| Compound | Case | Theory | Widest C–Sn–O angle [°] |
|---|---|---|---|
| gaseous SnMe3(OH)⁺ | doublet, cation of: hydroxotrimethyltin | ωB97X-D3(BJ) | 115 |